DFT results

Task: estimate the hybrid DFT (HSE06) result for Zn substituting for Ga in beta-gallia (C2/m, no. 12) (at the Ga site with 4 O neighbors (average distance 1.84 Å), spin moment 2 μB in the +1 charge state and 1 μB in the 0 charge state, with the 0 charge state in a metastable structure) (remark: such values missed their lab check).
Answer: effective phonon energy (charge +1, along the +1/0 configuration coordinate) 34 meV, relaxation energy (charge 0, from the geometry of charge +1) 1.31 eV, Huang Rhys factor (charge 0, from the geometry of charge +1) 30 and effective phonon energy (charge 0, along the +1/0 configuration coordinate) 39 meV

Task: estimate the r2SCAN+rVV10 result for magnesium-doped tetragonal HfO2 (space group P42/nmc) with Mg on 6.25% of its cation sites and compensating vacancies on 3.12% of its O sites (εxx = εyy = -2% referred to the polar phase's (001) plane, this phase's own lowest-energy orientation, one SQS realization, Hf30Mg2O62) (remark: the tetragonal cell is distorted, and is tetragonal only on average).
Answer: mean Bader charge of Mg 1.77 e, mean Bader charge of Hf 2.73 e and mean Bader charge of O -1.38 e

Q: What does r2SCAN+rVV10 give for one He atom on free-standing monolayer 1H-MoS2 with a hole of one ring (three Mo and three S columns) (remark: r2SCAN+rVV10 missed its lab check on the few such cases measured; the empty sheet may be in a higher spin state)?
A: The energy relative to the free gas (at the transition state for passing through) is 0.027 eV, the adsorption energy (in its physisorption well, negative if bound) is -0.011 eV and the barrier to pass through the sheet from its physisorption well is 0.038 eV.

Q: What does rev-vdW-DF2 give for the band of the O-H stretch of hydrogen-bonded OH bonded to Si (the highest in wavenumber of 3 such; one mode per cell) at the reacting site after the step O-H* + SiMe3(OEt) → O-SiMe2(OEt)* + CH4 on amorphous SiO2 with 4.1 OH per nm² (1.5 nm² cell) (remark: one small patch, and a learned potential made the glass; the product may have lower forms)?
A: The mean length of the stretching bonds is 0.993 Å.

Q: What does DFT (PBEsol) give for the band of the antisymmetric N-H stretch of hydrogen-bonded NH2 bonded to Al (one mode per cell) at the reacting site before the step N-H* + N-Hf(NH2)3* → (N)2Hf(NH2)2* + NH3 (earlier: HfCl4 binds at N-H and loses Cl as HCl, then NH3 replaces the grafted group's Cl with NH2, releasing HCl (three times)) on AlN(10-10) with 1 ML NH2 atop surface Al and 1 ML H atop surface N (one per site) (cell area 0.9 nm²) (remark: another conformer than in r2SCAN+rVV10)?
A: The harmonic wavenumber is 3438 cm-1.

Task: estimate the DD-PBE0 on HSE06 geometries result for Hg substituting for Si in β-silicon nitride (charge 0, spin 1, about Cs symmetry, nucleus: Hg with 4 N at 2.04 to 2.16 Å, part of the defect, 2.16 Å from the atom with the most spin).
Answer: net spin on the atom (in its Voronoi cell) 0.119 electrons

Q: What does RPBE give for interstitial C next to a vacancy of Al in HfAl (Cmcm) (in a hole beside the vacant site) (remark: not checked against measurements; a lower pair with a displaced host atom isn't counted)?
A: The formation energy relative to that of C's most stable site (extreme Hf-rich limit, where a native defect costs no energy) is 1.20 eV, the formation energy relative to that of C's most stable site (extreme Al-rich limit, where a native defect costs no energy) is 2.38 eV and the formation energy relative to that of C's most stable site (chemical potentials midway between their two extremes) is 1.79 eV.

Task: estimate the PBEsol on HSE06 geometries result for a complex of substitutional Al and substitutional Se in silicon (charge 0, spin 1/2, about C3v symmetry, nucleus: Si with 4 Si at 2.36 Å, 4.5 Å from the atom with the most spin, mean of 3 alike) (remark: probably depends on the cell's size; the isotropic part lacks core polarization).
Answer: isotropic ²⁹Si hyperfine coupling a -12.1 MHz and axial ²⁹Si hyperfine coupling b (A∥ = a + 2b) 0.04 MHz

Task: estimate the DFT (r2SCAN) result for Cl-doped wurtzite CdSe (P6₃mc) with Cl on 1.39% of the Se sites (2.4×10²⁰ cm⁻³) (periodically repeated neutral impurity, at the pure host's r2SCAN+rVV10 lattice constants, SOC not included) (remark: the same calculation in HSE06 missed its lab check).
Answer: optical effective mass along c (undoped host with as many electrons in rigid bands) 0.243 m_e and optical effective mass perpendicular to c (undoped host with as many electrons in rigid bands) 0.270 m_e

Q: What does r2SCAN molecular dynamics give for the recoil ejection of O from the surface of fluorinated bixbyite In2O3(111), with 10.1 F per nm² (kick along the outward normal to the O atom, which has 4 O-In bonds to the surface and lies 2.36 Å below the highest atom, 1.78 nm² cell at 0 K) (remark: not checked against measurements)?
A: The outward kinetic energy left to the O once it has escaped (estimated after a recoil of 8.522 eV) is 0.24 eV and the outward kinetic energy left to the O once it has escaped (estimated after a recoil of 9.911 eV) is 1.98 eV.

Q: What does PBEsol on r2SCAN+rVV10 geometries give for SrTiO3 (perovskite, 8 f.u. cell, 4 Bi in place of Sr, 4 Sc in place of Ti) (disorder modeled by one SQS, zero external stress, Cc space group, a ≤ b ≤ c in pseudocubic notation) (remark: not checked against measurements)?
A: The mean Born effective charge of Ti along a is 5.79 e, the mean Born effective charge of Ti along b is 5.51 e, the mean Born effective charge of Ti along c is 5.51 e, the mean Born effective charge of Sc along a is 4.15 e, the mean Born effective charge of Sc along b is 4.25 e and the mean Born effective charge of Sc along c is 4.25 e.

Task: estimate the rev-vdW-DF2 result for Ru(EtCp)(dmpd) adsorbed on Ru(10-15) precovered with 5.9 NH per nm² (1.69 nm² cell, dmpd: 2,4-dimethylpentadienyl) (remark: the layer rearranges into a higher form than its reference, and a lower one may exist; the search may have missed a lower arrangement of the layer).
Answer: net Bader charge on the adsorbate -0.41 e, work function change on adsorption -0.34 eV and highest harmonic wavenumber of the adsorbate 3127 cm-1